Simulation summary

According to r2SCAN, KSrCO3F (P-6m2) has an electron density of states mass of 0.62 m_e, an effective density of conduction states at 300 K of 1.2e+19 per cm³, a distance to the next conduction band of 1.74 eV, a hole mass of 2.1 m_e, a hole density of states mass of 5.2 m_e and an effective density of valence states at 300 K of 3e+20 per cm³.